With WC, we obtain for β-NiMn (remark: doubtful) an average Fermi velocity of 3.309 10⁵ m/s.